According to r2SCAN, the (010) surface of Tl2Cu2HfS4 (C2/m) (5.6 Å film) has an ionization energy of 4.7 eV.